Simulation summary

DFT-LDA gives Bi replacing Se (Bi_Se) (site 3 of 7) in ordered ZrPtS0.5Se3.5 (P3m1) (1 in 21) (remark: doubtful: it includes the strain energy of another functional's geometry) a ΔE_sub of 2.36 eV.

GGA-PBEsol gives CNbTi2 (C2/m) a transverse sound velocity vt of the polycrystalline aggregate of 3.264 km s⁻¹ and a θD^el of 453.0 K.

PBEsol+DMFT predicts that Fe replacing Cr (Fe_Cr) in C4CrTa3 (P4/mmm) (1 in 4) has a largest screened d-shell local moment in the paramagnetic phase of 1.587 μB and a largest unscreened (instantaneous) d-shell local moment of 2.364 μB.

LAK predicts that a neutral Ir self-interstitial (Ir_i) in Ge4IrRh3Y2 (P-4m2) (30-atom cell, from the pure elements) (remark: doubtful: it includes the strain energy of another functional's geometry) has a defect formation energy of 2.72 eV.

PET-OMat-S (machine-learned potential) predicts that Hf replacing Zr (Hf_Zr) (next to 6 Au and 4 Pt) in Au3PtZr2 (P4mm) (1 in 8) has a ΔE_sub of -0.06 eV.

r2SCAN meta-GGA predicts that a neutral Y-site vacancy (V_Y) in AlCSc2Y (P4/mmm) (30-atom cell, from the pure elements) has a defect formation energy of 4.83 eV.

HSE06 hybrid DFT predicts that the (100) face of Co4MnNi4 (I4/mmm) (14.8 Å film) has a density of states within about 0.2 eV of the Fermi energy of 0.269 states/eV per atom, a spin polarisation near the Fermi level of 0.82 % and a maximum atom-resolved spin moment of 3.838 μB.

rev-vdW-DF2 predicts that an atomically thin sheet of Hf2S4Se2Ti (C2/m) (2 layers) has an electron affinity χ of 5.66 eV.